Calculated properties

Crystal & Symmetry & Method & Result \\
\hline
Y2MnGa8 & P4/mmm & DFT-r2SCAN & net spin moment 0.00 μB per atom \\
PdZn$_{5}$ & Cmmm, No. 65 & DFT-r2SCAN & real permittivity ε′ at 633 nm -16; imaginary part of the dielectric constant at a wavelength of 633 nm 19 \\
NdMgSi$_{2}$ & I4$_{1}$/amd, No. 141 & DFT-r2SCAN & imaginary part of the interband dielectric function at 3 eV 19; imaginary part of the interband dielectric function at 5 eV 7.9 \\
C$_{9}$H$_{8}$N$_{2}$S & P4$_{3}$, No. 78 & r²SCAN+rVV10 & shortest H–N distance 1.01 Å; shortest C–H distance 1.08 Å; shortest C–N distance 1.31 Å; minimum C–C interatomic distance 1.37 Å; shortest C–S distance 1.72 Å \\
NiSnS & P2$_{1}$3, No. 198 & DFT-r2SCAN & V$_{zz}$(Ni) -1.24 ×10²¹ V/m²; η$_{Q}$(Ni) 0.00; Ni quadrupolar coupling magnitude 4.85 MHz; highest Ni NQR frequency 2.43 MHz; V$_{zz}$(Sn) 19.0 ×10²¹ V/m²; η$_{Q}$(Sn) 0.00 \\
Ni$_{5}$Ga$_{2}$Si & I4/mmm, No. 139 & DFT-r2SCAN & nickel 3d density of states at the Fermi energy per eV per nickel atom 0.46; gallium 4s density of states at the Fermi energy per eV per gallium atom 0.026; gallium 4p density of states at the Fermi energy per eV per gallium atom 0.22; silicon 3p density of states at the Fermi energy per eV per silicon atom 0.24 \\
C$_{8}$H$_{16}$Cl$_{2}$CuHg$_{2}$N$_{8}$ & P$\bar{1}$, No. 2 & r²SCAN+rVV10 & occupation n_3d per Cu atom 9.3; Cu 3d-band center vs. VBM (occupied states) -2.40 eV; occupation n_5d per Hg atom 9.8; Hg 5d-band center vs. VBM (occupied states) -7.08 eV; occupation n_2p per C atom 2.8; C 2p-band center vs. VBM (occupied states) -5.27 eV \\
Zr$_{3}$Ga$_{5}$ & Cmcm, No. 63 & DFT-r2SCAN & formation energy from the elements -0.67 eV atom⁻¹ \\